DFT results

* 3C-SiC (space group F-43m), vacancy of Si next to interstitial H, 3C polytype, charge 0, spin 3/2, about C3v symmetry, nucleus: C with 4 Si at 1.88 to 1.89 Å, 2.91 Å from the atom with the most spin, mean of 6 alike: r2SCAN on HSE06 geometries (remark: a state with opposed spins is lower; not HSE06's ground state; in a test radical the isotropic part was over 25% off the all-electron value) isotropic ¹³C hyperfine coupling a 6.90 MHz, axial ¹³C hyperfine coupling b (A∥ = a + 2b) 1.67 MHz
* β-Si₃N₄, C dopant on a N site next to a Ge dopant on a Si site, charge 0, spin 1/2, on the N site with 3 Si at a mean 1.73 Å, about Cs symmetry, nucleus: C with 2 Si at 1.80 Å and 1 Ge at 1.86 Å, part of the defect and with the most spin: r2SCAN on HSE06 geometries (remark: in a test radical the isotropic part was over 25% off the all-electron value) isotropic ¹³C hyperfine coupling a 116 MHz, axial ¹³C hyperfine coupling b (A∥ = a + 2b) 68.3 MHz
* diamond cubic Si, C substitutional next to a Si vacancy, charge -1, spin 1/2, about Cs symmetry, nucleus: C with 3 Si at 1.86 Å, part of the defect, 4.35 Å from the atom with the most spin: DD-PBE0 on HSE06 geometries isotropic ¹³C hyperfine coupling a 4.77 MHz, axial ¹³C hyperfine coupling b (A∥ = a + 2b) 2.52 MHz, net spin on the atom (in its Voronoi cell) 0.026 electrons
* diamond (C), Cu substitutional, charge -2, spin 1/2, about Cs symmetry, nucleus: C with 4 C at 1.52 to 1.55 Å, 3.88 Å from the atom with the most spin: DD-PBE0 on HSE06 geometries isotropic ¹³C hyperfine coupling a 8.46 MHz, axial ¹³C hyperfine coupling b (A∥ = a + 2b) 0.97 MHz, net spin on the atom (in its Voronoi cell) 0.007 electrons
* α-quartz SiO₂, Al dopant on a Si site next to a C dopant on a Si site, charge 0, spin 1/2, about C1 symmetry, nucleus: C with 3 O at 1.24 to 1.30 Å, part of the defect, 2.52 Å from the atom with the most spin: DD-PBE0 on HSE06 geometries isotropic ¹³C hyperfine coupling a -0.07 MHz, axial ¹³C hyperfine coupling b (A∥ = a + 2b) 0.99 MHz, net spin on the atom (in its Voronoi cell) -0.002 electrons
* wurtzite ZnO (space group P6₃mc, hexagonal), C dopant on an O site, charge +1, spin 3/2, about C3v symmetry, nucleus: C with 4 Zn at 2.14 to 2.17 Å, part of the defect and with the most spin: DD-PBE0 on HSE06 geometries (remark: this charge is never the stable one) isotropic ¹³C hyperfine coupling a 20.8 MHz, axial ¹³C hyperfine coupling b (A∥ = a + 2b) 0.26 MHz, net spin on the atom (in its Voronoi cell) 1.995 electrons
* wurtzite AlN (space group P6₃mc, hexagonal), C dopant on a N site next to H at an interstitial site, charge +1, spin 1/2, about Cs symmetry, nucleus: C with 1 H at 1.10 Å and 4 Al at 2.00 to 2.22 Å, part of the defect and with the most spin: HSE06 isotropic ¹³C hyperfine coupling a 39.6 MHz, axial ¹³C hyperfine coupling b (A∥ = a + 2b) 55.3 MHz, net spin on the atom (in its Voronoi cell) 0.558 electrons, net s spin on the atom (in its PAW sphere) 0.016 electrons, net p spin on the atom (in its PAW sphere) 0.308 electrons